DFT results

According to hybrid DFT (HSE06), wolframite-type ScNbO4 (space group P2/c) has an ion-clamped dielectric constant of 4.59, a refractive index of 2.14, a birefringence δ of 0.115, a below-gap reflectance of 0.132 and an electronic polarizability αe of 9.08 Å³ per formula unit.

According to DFT (r2SCAN), CaSn2O5 (space group P-1) has an ion-clamped dielectric constant of 3.89, an ionic dielectric constant of 10.6, a refractive index of 1.97, a birefringence δ of 0.053, a below-gap reflectance of 0.107 and an electronic polarizability αe of 12.3 Å³ per formula unit.

According to hybrid DFT (HSE06), Zn3BeS4 (space group No. 215) has an ion-clamped dielectric constant of 5.10, a refractive index of 2.26, a birefringence δ of 0.000, a below-gap reflectance of 0.149 and an electronic polarizability αe of 20.1 Å³ per formula unit.

At the DFT (r2SCAN) level, Ca4GeS5 (space group No. 79) shows an ion-clamped dielectric constant of 5.67, an ionic dielectric constant of 36.0, a refractive index of 2.38, a birefringence δ of 0.012, a below-gap reflectance of 0.167 and an electronic polarizability αe of 33.2 Å³ per formula unit.

According to DFT (r2SCAN), BiScF6 (space group No. 148) has an ion-clamped dielectric constant of 2.41, an ionic dielectric constant of 7.57, a refractive index of 1.55, a birefringence δ of 0.017, a below-gap reflectance of 0.047 and an electronic polarizability αe of 10.8 Å³ per formula unit.

At the DFT (r2SCAN) level, Ta3Sb(PO4)6 (space group R3) shows an ion-clamped dielectric constant of 3.23, an ionic dielectric constant of 8.62, a refractive index of 1.80, a birefringence δ of 0.032, a below-gap reflectance of 0.081 and an electronic polarizability αe of 50.1 Å³ per formula unit.

According to DFT (r2SCAN), BaGaTaO5 (space group No. 15) has an ion-clamped dielectric constant of 4.01, an ionic dielectric constant of 17.8, a refractive index of 2.00, a birefringence δ of 0.056, a below-gap reflectance of 0.111 and an electronic polarizability αe of 13.8 Å³ per formula unit.

At the hybrid DFT (HSE06) level, Cs2Mn(SO4)F3 (space group No. 14) shows an ion-clamped dielectric constant of 2.38, a refractive index of 1.54, a birefringence δ of 0.046, a below-gap reflectance of 0.045 and an electronic polarizability αe of 15.0 Å³ per formula unit.

According to r2SCAN and r2SCAN+rVV10, niobium tetrabromide (space group No. 12) has an ion-clamped dielectric constant of 5.27, an ionic dielectric constant of 2.55, a refractive index of 2.30, a birefringence δ of 0.532, a below-gap reflectance of 0.155 and an electronic polarizability αe of 20.1 Å³ per formula unit.

According to hybrid DFT (HSE06), LaAlTeO6 (space group No. 163) has an ion-clamped dielectric constant of 3.38, a refractive index of 1.84, a birefringence δ of 0.024, a below-gap reflectance of 0.087 and an electronic polarizability αe of 12.3 Å³ per formula unit.